Simulation summary

Q: What does rVV10 give for MoVTe4 (P-6m2, #187) (uniaxial strain ∥ [1-100]: -4.5%, transverse dimensions constant)?
A: The frequency of the lowest Γ-point optical mode (negative values denote imaginary frequencies) is 23.31 cm-1.

Task: estimate the PET-OMat-S (machine-learned potential) result for CaPdH2 (R-3m, #166).
Answer: frequency of the lowest Γ-point optical mode (negative values denote imaginary frequencies) 125.9 cm-1